Ti_ads on Si-terminated C49-TiSi₂(010), bulk-terminated, minimum-surface-energy termination; r²SCAN + transition-state theory with r²SCAN vibrations (remark: this method missed its lab check on pure metals' adatoms; its lowest form is Si vacancy plus Ti on Si's site plus 2 × Si adatom; a lower path may exist; this ideal face wouldn't be stable in equilibrium); log10 of the defect diffusion coefficient along [100] in cm²/s at 300 °C -9.4; log10 [δ_sD_s (cm³/s)] along [100], 100 °C, stoichiometric compound -32.3; log10 [δ_sD_s (cm³/s)] along [100], 300 °C, stoichiometric compound -24.7; log10 [δ_sD_s (cm³/s)] along [100], 400 °C, stoichiometric compound -22.7
amorphous SiO₂ surface with Si-CH₃ species at an areal density of 4.1 nm⁻², Cl atom (bonded to Hf; Cl-Hf 2.32 Å; one of 2 alike) of intact adsorbed HfCl4, adsorbed at an areal density of 0.69/nm²; HSE06 ΔSCF on r²SCAN+rVV10 geometries (remark: not checked against measurements; one small patch, and a learned potential made the glass; at best metastable, as a reacted form is lower); Cl 2p3/2 BE shift (reference: Cl attached to Hf in HfCl₄ vapor) -2.48 eV
amorphous indium gallium zinc oxide with an atomic ratio of In:Ga:Zn = 5:1:3, O atom (bonded to 1 In and 3 Zn; 3.10 Å from the defect) at an O vacancy holding two H (charge +2; as one H on metal and a hydroxyl; the missing O was bonded to 3 In and 1 Ga; nearest metals Ga at 1.8 Å, In at 2.3 Å, In at 2.3 Å, In at 2.3 Å and In at 3.5 Å); HSE06 on r²SCAN geometries (remark: such values missed their lab check; a learned potential made the glass); C_Q (e²qQ/h) of ¹⁷O 3.21 MHz
first intermediate in the aqueous oxidation of the Si-Ge bond of SiH(GeH3)(OH)-GeH3 (a cluster model of SiGe) by H2O2, 3 further explicit waters, etchant at 1 mol/L, multistep oxidation; at this point: adduct; B3LYP-D4/C-PCM; d(Si–Ge) for the bond to the leaving group 2.415 Å
phosphosilicate glass with one P to eight Si (modelled as Si32P4O74), reaction P-O + H2O → P-OH + H-O of one molecule with one P-O bond, at one 1.54 Å bond picked as typical, with the attacked P bonded to 4 O, and the leaving O to 1 P and 1 Si at an angle of 157° to the bond; PBE0-D3(BJ) on r²SCAN+rVV10 geometries (remark: the glass is a bond-switching model); theoretical band gap at Γ of the host cell before the molecule is added 7.85 eV; theoretical zone-centre energy gap of the cell before the neighbouring molecule reacts 7.86 eV; theoretical Γ–Γ gap of the periodic cell in the product configuration 7.67 eV
gaseous In(EtCp)Me⁻, rearranged, anion of: (ethylcyclopentadienyl)(methyl)indium; ωB97M-V//ωB97X-D3(BJ); spin multiplicity of the ground state 1
monoclinic HfO₂ in P2₁/c, Nᵢ, charge state 0, 3-fold coordinated O site, C1 symmetry; HSE06 at r²SCAN's lattice; N–O bond length at the defect 1.379 Å
amorphous indium gallium zinc oxide with an atomic ratio of In:Ga:Zn = 1:3:6, Zn atom (with a share of the trapped electrons; neighbours O at 1.97, 1.98 and 2.02 Å; nearest metal Zn at 2.34 Å; 3.72 Å from the defect) at interstitial H (charge -1; as a hydroxyl; nearest metals Zn at 2.4 Å, Zn at 2.5 Å, Ga at 2.8 Å, Ga at 2.9 Å and Zn at 2.9 Å); HSE06 on r²SCAN geometries (remark: such values missed their lab check; a learned potential made the glass; it may ionize in a larger cell; metals trap two of the electrons, and in HSE06 such forms are almost never as stable as charge +1); nuclear quadrupole coupling constant C_Q of ⁶⁷Zn 12.8 MHz; η (EFG) 0.82
180° ferroelectric domain wall lying in the (31-40) plane of wurtzite CuBr, IDB*-type boundary kinked every 3½ cells, advancing by displacement of its kinks, biaxially strained by +3% in the plane normal to the polar axis; r²SCAN+rVV10 (remark: not checked against measurements; small changes of the gap are unreliable); theoretical electronic band gap (of a single domain, on the supercell's k-mesh) 0.87 eV; theoretical electronic band gap (with the walls, on the supercell's k-mesh) 0.88 eV; VBM energy measured from the VBM of a single domain -0.04 eV; E_c − E_c(single domain) -0.03 eV
isolated neutral C–La atom pair, in the lowest electronic state located; scalar-relativistic r²SCAN; highest occupied orbital eigenvalue ε_H at 0.45 Å -2.89 eV; highest occupied orbital eigenvalue ε_H at 0.5 Å -3.15 eV; highest occupied orbital eigenvalue ε_H at 0.6 Å -3.26 eV; highest occupied orbital eigenvalue ε_H at 0.7 Å -2.86 eV; highest occupied orbital eigenvalue ε_H at 0.8 Å -2.61 eV; highest occupied orbital eigenvalue ε_H at 0.9 Å -2.56 eV
Si(100)(2×1) saturated with one OH/H pair per dimer (all OH on one side of the row), aniline adsorbed, 1.18 nm² supercell; r²SCAN+rVV10; shortest adsorbate–surface N–H distance (N of the adsorbate, H of the surface) 1.73 Å; shortest adsorbate–surface H–O distance (H of the adsorbate, O of the surface) 1.99 Å
AlNiHf in P-62m, relaxed using the r2SCAN functional; LAK; resistivity–mean free path product for transport along a, constant-λ approximation 103 ×10⁻¹⁶ Ω m²; ρ₀λ product along c (constant mean free path approximation) 8.75 ×10⁻¹⁶ Ω m²; resistivity-mean free path product ρλ in the constant-λ approximation (from the orientationally averaged conductivity) 22.4 ×10⁻¹⁶ Ω m²
4H-type SrCeO₃, sp. gr. P31c, zero applied stress; HSE06 on r²SCAN+rVV10 geometries (remark: not checked against measurements; the 4H hexagonal cell is probably only metastable; the 4H hexagonal cell's phonons weren't tested); theoretical electronic band gap 4.01 eV
one hafnium atom on an unsupported 1H-phase NbS₂ monolayer with one sulfur vacancy on the upper side, initial adsorption site, atom arriving from below; rev-vdW-DF2 (remark: the same calculation in r2SCAN+rVV10 missed its lab check); z coordinate relative to the sheet's mid-plane -2.48 Å
gas-phase reaction CoCp(CO)2 + Si(CH3)(OSiH3)3 → Co(CH3)(CO)2 + Si(OSiH3)3(cyclo[CHCHCHCHCH]), second reactant: a molecular model of a methyl; surface modeled: a low-k organosilicate; PBE0-D3(BJ)//ωB97X-D3(BJ) (remark: not checked against measurements); ΔH_TS (298 K, singlet, step 1 of 2, vs. separated reactants) 208.1 kJ mol⁻¹
polar orthorhombic (Pca21) ZrO₂ with Gd on 18.8% of the cation sites and compensating vacancies on 4.69% of the O sites, fully relaxed, one Zr₂₆Gd₆O₆₁ special quasirandom structure (SQS), single-domain, x_1 along the long axis and x_3 along P, with P referenced to fluorite; PBEsol (remark: not checked against measurements; the polar phase is strongly distorted; a more distorted form of the stress-free polar phase is lower; linear only in small strains; functionals disagree widely); d33 -1.1 pm/V; effective d33,f of a film clamped by its substrate, along c -0.82 pm/V